Calculated properties

formula & symmetry & functional & result \\
\hline
MgTeO$_{4}$ & I4$_{1}$md & r²SCAN & mass per unit volume 5.41 g/cm3; E$_{hull}$ (compound itself excluded from the hull) 47 meV atom⁻¹; crystal binding energy relative to isolated atoms 4.28 eV per atom \\
Mn$_{2}$SbTe & P$\bar{6}$m2 & r²SCAN & mass per unit volume 6.37 g/cm3; crystal binding energy relative to isolated atoms 3.13 eV per atom; DOS(E$_{F}$) 0.32 per eV per atom \\